| formula | symmetry | functional | remark | energy of mixing from PbHfSe3 and PbTiSe3 in the P-1 structure [meV/atom] |
|---|---|---|---|---|
| ordered PbHf0.5Ti0.5Se3 | #2 | AM05 | doubtful: it includes the strain energy of another functional's geometry | 7.258 |